NbAs2 (#12), initial structure: C2 by r²SCAN => shortest distance from Nb to another atom 2.670 Å